crystal & symmetry & method & result \\
\hline
TlPbAcBr6 & P42nm & r2SCAN+rVV10 & electrons per atom (filled shells, Ac 6d) 1.6; electrons per atom (filled shells, Ac 5f) 0.4; band centre from the valence band top (filled shells, Ac 5f) -1.50 eV; electrons per atom (filled shells, Br 4p) 5.4; band centre from the valence band top (filled shells, Br 4p) -1.74 eV \\
MgTa2Ru3 & P4/mmm & r2SCAN meta-GGA & electrons per atom (filled shells, Ta 5d) 3.7; band centre from the Fermi level (filled shells, Ta 5d) -3.80 eV; electrons per atom (filled shells, Ru 4d) 7.4; band centre from the Fermi level (filled shells, Ru 4d) -3.19 eV \\